With r2SCAN, we obtain for vacancy-mediated migration of Ru in niobium(III) nitride in P-6m2 (on the Nb sublattice, in a pair with one Nb vacancy) (remark: not checked against measurements; activation energies built on it missed their lab check) an in-plane migration barrier, (001) plane of 3.02 eV, an upper bound on the migration barrier for three-dimensional diffusion of 4.04 eV and a highest saddle-point energy for solute jumps, relative to the most stable solute–vacancy pair of 2.95 eV.

Calculations on Sc on Mo's site in free-standing monolayer 2H-MoS2 with HSE06 (remark: such sites, shapes and spins missed their lab check) yield a d_NN(Sc–S), q = +1 of 2.49 Å, a Bader charge on Sc (q = +1) of 1.74 e, a d_NN(Sc–S), q = 0 of 2.51 Å, a Bader charge on Sc (q = 0) of 1.74 e, a d_NN(Sc–S), q = -1 of 2.50 Å and a Bader charge on Sc (q = -1) of 1.72 e.

Calculations on an antiparallel bilayer of MoSe2 sliding from AbA BaB to AbA CbC stacking (sites lettered from the bottom, anions in capitals) with r2SCAN+rVV10 yield a cell parameter a (kept at the isolated-layer value) of 3.302 Å.

With HSE06 + a hydrogenic model with r2SCAN's band mass, we obtain for interstitial B in alpha-SnO in P4/nmm (remark: an unsure finite-size correction; a lower state may be missing; this method missed its lab check) an ε(+/0) − E_v of 0.33 eV and an E_c − ε(+/0) of 0.01 eV.

With PBEsol, we obtain for the band of the skeletal bend at CH bonded to two C and Hf (the lower in wavenumber of 2 such; 2 modes per cell) at the reacting site after the step O-Hf(C5H5)(NMe2)2* → O-HfH(C5H5)(NMe2)* + MeN=CH2 (earlier: HfCp(NMe2)3 binds at O-H and loses NMe2 as HNMe2) on α-cristobalite SiO2(101) with 4.9 single silanols per nm² (1.6 nm² cell) (remark: such values missed their lab check in r2SCAN+rVV10; the product may have lower forms) an intensity-weighted average harmonic wavenumber of 614 cm-1.

Calculations on an O atom (bonded to 2 In and 1 Ga; 3.75 Å from the defect) at an O vacancy (charge 0; the missing O was bonded to 2 In and 1 Ga; nearest metals In at 1.9 Å, In at 2.0 Å, Ga at 2.9 Å, Zn at 3.9 Å and Zn at 4.0 Å) in low-density non-crystalline InGaZnO4 (mass density 5.53 g/cm³) with HSE06 on r2SCAN geometries (remark: such values missed their lab check; a learned potential made the glass) yield an electric quadrupole coupling constant C_Q of the O-17 nucleus of 5.44 MHz.

With RPBE//rev-vdW-DF2, we obtain for the reaction C2* → 2 C* on Sc/Si-terminated ScSi(010) (axes c < a < b) an energy barrier for the surface reaction from the adsorbed initial state of 2.55 eV.

With PBEsol + non-self-consistent spin-orbit coupling on rescaled r2SCAN geometries, we obtain for a freestanding [100]-oriented nanowire, 1.06 nm in diameter, of elemental tantalum in Im-3m (16 atoms in one repeat length) (remark: run without spin, though it may be magnetic) a density of states at the Fermi level of 1.38 states/(eV atom).

Calculations on Ti(CH3CH(CH3)OH)N adsorbed on N/Ti-terminated TiN(100) with rev-vdW-DF2 yield a net Bader charge of the adsorbate of -0.04 e, an adsorption-induced work function change at a coverage of one adsorbate per 1.07 nm² of -0.63 eV and an ω_max of the adsorbate (harmonic) of 3600 cm-1.

With r2SCAN, we obtain for a substrate-free layer, 0.7 nm thick, parallel to the (10-10) plane of elemental ruthenium in P63/mmc (6-atomic-layer film, two Ru-terminated surfaces, each with a first interlayer distance of 0.78 Å as cleaved, 8.7 O adatoms per nm² in an ordered array on the upper one) (remark: this method missed its lab check on elements' work functions; magnetic here, unlike the bulk, perhaps spuriously) a (Φ_top + Φ_bottom)/2 of 5.28 eV.

Calculations on F on O's site in amorphous In-Ga-Zn oxide (In:Ga:Zn = 1:3:2) (charge +1, as a fluoride ion, with F bonded to Ga at 1.82 Å, Zn at 2.03 Å) with r2SCAN (remark: a learned potential made the glass) yield a harmonic frequency of the defect's highest localized mode with the host clamped of 530 cm-1 and a Bader charge q_Bader of that F of -0.77 e.

With a collision-limit estimate on ωB97M(2)//PBE0-D3(BJ), we obtain for the gas-phase reaction Cr(CO)5(PMe3) → Cr(CO)4(PMe3) + CO (remark: not checked against measurements) a common logarithm of an upper bound on the high-pressure-limit rate constant in s⁻¹ at 200 °C of -3.4, a common logarithm of an upper bound on the high-pressure-limit rate constant in s⁻¹ at 300 °C of 0.3 and a common logarithm of an upper bound on the high-pressure-limit rate constant in s⁻¹ at 400 °C of 2.9.

Calculations on the reaction Ru(CO)3(tmm·H)* + H2 → Ru(CO)2(tmm·H)(H2)* + CO on β-Si3N4(0001) with 6.0 OH and 6.0 NH per nm², carrying the product of O-H* + Ru(tmm)(CO)3 → O-Ru(CO)3(tmm·H)* (surface cell area 1.50 nm², p = 10 Pa) with transition-state theory on ωB97M-V//r2SCAN+rVV10 (remark: not checked against measurements; a lower path may exist; the ligand could probably leave far faster unaided; the slab has a lower form) yield a log10 of the net rate per site in s⁻¹ at 150 °C, for this reaction in the absence of competing ones of -5.2, a log10 of the net rate per site in s⁻¹ at 250 °C, for this reaction in the absence of competing ones of -3.1, a log10 of the net rate per site in s⁻¹ at 350 °C, for this reaction in the absence of competing ones of -1.7 and a log10 of the net rate per site in s⁻¹ at 450 °C, for this reaction in the absence of competing ones of -0.6.

With r2SCAN+rVV10, we obtain for the band of the bend of OH bonded to two Hf (the lower in wavenumber of 2 such; one mode per cell) at the reacting site before the step OH* + CF3COOH → O2CCF3* + H2O on hydroxylated monoclinic HfO2(-111) with terminal and bridging OH densities of 2.3 and 2.3 nm⁻² respectively (1.3 nm² surface cell) (remark: not checked against measurements) an IR band intensity per simulation cell (electric field along the surface normal) of 35 km/mol.

With rev-vdW-DF2, we obtain for the band of the torsion of OH2 bonded to Zr (3 modes per cell) on hydroxylated monoclinic ZrO2(-111) with terminal OH, bridging OH and H2O densities of 2.3, 2.3 and 2.3 nm⁻² respectively (1.3 nm² surface cell) (remark: not checked against measurements) an IR band intensity per simulation cell (electric field along the surface normal) of 29 km/mol.

Calculations on the conversion of [Ru(H2O)6]²⁺ to dissolved [Ru(C2O4)(H2O)4] in water with uptake of one C2O4²⁻ and loss of 2 H2O (ligand, in any protonation state: oxalate) with LC-ωPBE-D3(BJ)/SMD//B3LYP-D4 with no outer waters (remark: the same calculation in ωB97M-V/SMD missed its lab check; the method's mean absolute error on like measurements is 8.8 log units) yield a binding constant expressed as log10 K at 25 °C of 15.7.

Calculations on the gas-phase dissociative electron attachment e⁻ + As(vinyl) → As + C2H3⁻ with PBE0-D3(BJ)//ωB97X-D3(BJ) (remark: not checked against measurements) yield a thermodynamic threshold (T = 0 K) of 2.39 eV.

With transition-state theory on RPBE with r2SCAN+rVV10's prefactor, we obtain for a single Cu adatom on one layer of pseudomorphic Ru on Mo(110) (remark: not checked against measurements; the added element's arrangement is assumed; the prefactor is assumed, and may be tenfold off) a single-path hopping rate in the second most favourable direction at 25 °C of 110000 s⁻¹, a single-path hopping rate in the second most favourable direction at 100 °C of 3.6e+06 s⁻¹, a single-path hopping rate in the second most favourable direction at 250 °C of 1.9e+08 s⁻¹ and a single-path hopping rate in the second most favourable direction at 400 °C of 1.8e+09 s⁻¹.

Calculations on a neutral Xe atom interacting with a neutral Hf atom in vacuum (most stable electronic state found, E = 0 for the dissociated atoms) with scalar-relativistic MP2 (remark: not checked against measurements; lacks spin-orbit coupling, which matters here) yield an interatomic potential at 2 Å of 7.957 eV, an interatomic potential at 2.2 Å of 3.986 eV, an interatomic potential at 2.4 Å of 1.956 eV, an interatomic potential at 2.6 Å of 0.977 eV, an interatomic potential at 2.8 Å of 0.514 eV and an interatomic potential at 3 Å of 0.288 eV.

Calculations on Te-site Si in rhombohedral germanium(II) telluride (chemical potentials referenced to the elemental phases) with r2SCAN+rVV10 with HSE06 band edges (remark: not checked against measurements) yield a formation energy for E_F in the middle of the band gap of 1.06 eV and a most stable charge state with the Fermi level at midgap of -2 e.

With r2SCAN, we obtain for In0.5Ga0.5P coherently strained to GaAs(001) (IF1) (remark: the alloy is an ordered stand-in; not checked against measurements) a conduction band offset (CBM of In0.5Ga0.5P less that of GaAs) of 0.20 eV.

Calculations on W on C's site in 3C-SiC in F-43m (charge +2, W relaxed off the site, no free-carrier scattering) with r2SCAN + T-matrix and Boltzmann transport (remark: this method missed its lab check on dopants that give free carriers; the defect's scattering is probably a little low; may not be converged in the phonon mesh; rough, as it's largely extrapolated to long waves) yield a phonon thermal conductivity at 300 K and a defect density of 1 × 10²¹ cm⁻³ of 37.1 W/m·K.

With ωB97M-V/C-PCM//B3LYP-D4 with no outer waters and a literature proton hydration energy, we obtain for the 1e⁻ reduction of aqueous [MnCl2(H2O)4]⁺ (remark: the same calculation in ωB97M-V/SMD missed its lab check) a standard reduction potential vs. SHE of 2.00 V.

Calculations on Ni(Me-amd) adsorbed on Al/Ni-terminated NiAl(110) precovered with 4.9 CN per nm² (1.64 nm² cell, Me-amd: N,N'-dimethylacetamidinate) with RPBE//rev-vdW-DF2 (remark: the same calculation in rev-vdW-DF2 missed its lab check on clean surfaces; the clean surface's cell may differ in width; it binds differently on the clean surface) yield a change in E_ads with respect to the pristine surface (positive = less strongly bound) of -0.01 eV.